With MS0, we obtain for a vanadium substitutional on Cr (12-fold site) in Cr23C6 (Fm-3m, #225) (1 in 23) a substitution energy of -0.70 eV.